CF2 on unpassivated, bare Ni(100), coverage 1.04 per nm², intact | rev-vdW-DF2 (remark: at best metastable, as a reacted form is lower in r2SCAN+rVV10) | shortest interfacial C-Ni bond, adsorbate C to substrate Ni: 1.90 Å